{"compound": "BF3(ads) on Rh(111)", "method": "RPBE//rev-vdW-DF2", "remark": "the same calculation in rev-vdW-DF2 missed its lab check", "surface binding energy of the adsorbate, Eb (negative if bound) [eV]": 0.11, "formation energy referenced to gas-phase HF, BH3 and H2 [eV]": -3.68}
{"compound": "hydroxylated monoclinic HfO2(-111) with 2.3 terminal OH, 2.3 bridging OH and 2.3 H2O per nm², with TiCl4 adsorbed", "system": "adsorbed without dissociation, 0.76/nm²", "method": "HSE06-D3//r2SCAN+rVV10", "remark": "not checked against measurements; partly dissociated, with a bond stretched by over 18%; a bond of the surface opens", "adsorption energy, negative when adsorption is favourable [eV]": -2.61}
{"compound": "SiMe4 adsorbed on TiN(111), with a full layer of NH in the places of the next N", "system": "adsorbed without dissociation, 1.08/nm²", "method": "r2SCAN+rVV10", "remark": "not checked against measurements; an idealized termination", "adsorption energy, negative when adsorption is favourable [eV]": -0.46}
{"compound": "CH3CH(CH3)OH(ads) on Mo(110)", "method": "RPBE//rev-vdW-DF2", "remark": "the same calculation in rev-vdW-DF2 missed its lab check", "surface binding energy of the adsorbate, Eb (negative if bound) [eV]": -0.13, "formation energy referenced to gas-phase CH4, H2O and H2 [eV]": 2.46}
{"compound": "InCl3 on mono-H-terminated Si(100)-(2×1), both dimer atoms carrying one H each", "system": "adsorbed without dissociation, 0.85/nm²", "method": "r2SCAN+rVV10", "remark": "not checked against measurements; counts from the monomer, though the vapour can be largely dimers; at best metastable, as a reacted form is lower in r2SCAN+rVV10", "adsorption energy, negative when adsorption is favourable [eV]": -0.72}
{"compound": "CF2 on hydroxylated α-cristobalite SiO2(101) with 4.9 Q3 silanols per nm²", "system": "adsorbed without dissociation, 0.61/nm²", "method": "RPA+rSE@PBEsol//r2SCAN+rVV10", "remark": "not checked against measurements; at best metastable, as a reacted form is lower in r2SCAN+rVV10", "adsorption energy, negative when adsorption is favourable [eV]": -0.33}
{"compound": "adsorbed MoOBr3 on β-phase Mo2N(001) with a mixed Mo–N termination", "method": "r2SCAN+rVV10//rev-vdW-DF2", "remark": "the same calculation in rev-vdW-DF2 missed its lab check", "surface binding energy of the adsorbate, Eb (negative if bound) [eV]": -6.10, "E_form using solid Mo and HBr, H2O and H2 gases as references [eV]": -6.87}
{"compound": "Sn(NMe2)4 adsorbed on β-Si3N4(0001) with 6.0 F and 6.0 NH per nm²", "system": "coverage 0.67 per nm², intact", "method": "ωB97M-V//r2SCAN+rVV10", "remark": "not checked against measurements", "adsorption energy, negative when adsorption is favourable [eV]": -0.78}
{"compound": "AlMe3 adsorbed on a free monolayer of h-BN", "system": "adsorbed without dissociation, 0.74/nm²", "method": "RPA@PBEsol//r2SCAN+rVV10", "remark": "not checked against measurements; counts from the monomer, though the vapour can be largely dimers", "adsorption energy, negative when adsorption is favourable [eV]": -0.40}
{"compound": "CF3COOH adsorbed on bare W(110)", "system": "coverage 0.88 per nm², intact", "method": "rev-vdW-DF2", "remark": "the same calculation in r2SCAN+rVV10 missed its lab check", "adsorption energy, negative when adsorption is favourable [eV]": -2.17}
{"compound": "Ta(NMe2)5 adsorbed on bare α-Al2O3(0001)", "system": "adsorbed without dissociation, 0.73/nm²", "method": "ωB97M-V//r2SCAN+rVV10", "remark": "not checked against measurements; partly dissociated, with a bond stretched by over 18%; at best metastable, as a reacted form is lower in r2SCAN+rVV10", "adsorption energy, negative when adsorption is favourable [eV]": -2.86}
{"compound": "PhSH adsorbed on bare Ru(0001)", "system": "coverage 0.99 per nm², intact", "method": "r2SCAN+rVV10", "remark": "this method missed its lab check; at best metastable, as a reacted form is lower in r2SCAN+rVV10", "adsorption energy, negative when adsorption is favourable [eV]": -3.64}
{"compound": "O2(ads) on Pt(111)", "method": "RPBE//rev-vdW-DF2", "remark": "the same calculation in rev-vdW-DF2 missed its lab check", "surface binding energy of the adsorbate, Eb (negative if bound) [eV]": -0.02, "E_form using H2O gas and H2 gas as references [eV]": 4.70}
{"compound": "BMe3 adsorbed on bare anatase TiO2(101)", "system": "adsorbed without dissociation, 0.86/nm²", "method": "ωB97M-V//r2SCAN+rVV10", "remark": "not checked against measurements", "adsorption energy, negative when adsorption is favourable [eV]": -0.67}
{"compound": "CH3C(CH2)NH2 adsorbed on Cu(111)", "method": "rev-vdW-DF2", "remark": "this method missed its lab check", "surface binding energy of the adsorbate, Eb (negative if bound) [eV]": -0.85, "formation energy referenced to gas-phase CH4, NH3 and H2 [eV]": 2.39}
{"compound": "adsorbed H2 on Al-terminated Al3Ti(110)", "method": "r2SCAN+rVV10//rev-vdW-DF2", "remark": "the same calculation in rev-vdW-DF2 missed its lab check", "surface binding energy of the adsorbate, Eb (negative if bound) [eV]": -0.05}
{"compound": "Al(C2H5)2(dmap) adsorbed on Al-terminated θ-CuAl2(001)", "system": "dmap: 1-dimethylamino-2-propoxide", "method": "optB88-vdW//rev-vdW-DF2", "remark": "the same calculation in rev-vdW-DF2 missed its lab check", "surface binding energy of the adsorbate, Eb (negative if bound) [eV]": -1.93, "formation energy (reference states: Al(s), CH4(g), H2O(g), NH3(g), H2(g)) [eV]": 3.53}
{"compound": "C2H2* on Si-terminated HfSi(210) (cell axes b < c < a)", "method": "RPBE//rev-vdW-DF2", "remark": "the same calculation in rev-vdW-DF2 missed its lab check", "surface binding energy of the adsorbate, Eb (negative if bound) [eV]": -1.61, "E_form using CH4 gas and H2 gas as references [eV]": 2.92}
{"compound": "SiCl4 adsorbate on the silicon-terminated (112) face of tetragonal-phase WSi2", "method": "optB88-vdW//rev-vdW-DF2", "remark": "the same calculation in rev-vdW-DF2 missed its lab check", "surface binding energy of the adsorbate, Eb (negative if bound) [eV]": -0.52, "formation energy referenced to gas-phase HCl, SiH4 and H2 [eV]": -3.78}
{"compound": "SiCl2I2/RuSi(110) (CsCl-type, Ru/Si-terminated)", "method": "r2SCAN+rVV10//rev-vdW-DF2", "remark": "the same calculation in rev-vdW-DF2 missed its lab check; some starts fell apart, so it may be short-lived", "surface binding energy of the adsorbate, Eb (negative if bound) [eV]": -1.16, "E_f (vs. HCl(g), SiH4(g), HI(g), H2(g)) [eV]": -4.15}